Simulation summary

r2SCAN gives TaNb3Ni2Si4 in Cm a N(E) within ~0.2 eV of E_F of 0.240 states/eV per atom.
PBEsol gives Ag₂SiTe₃ in Cm (+4.5% shear strain between [100] and [010]) a N(E) within ~0.4 eV of E_F of 0.399 states/eV per atom, an energy difference ΔE with respect to the unstrained lattice of 0.294 meV atom⁻¹ and a stress in shear of 0.116 GPa.
PBEsol gives Ni₃AlGe₂ in P4/mmm (at 2.5 GPa) a volume of 12 Å3/atom.
TASK gives KZnAs in P6₃/mmc (on the lattice of RbZnAs) a hole effective mass (harmonic mean over directions) of 0.172 m₀.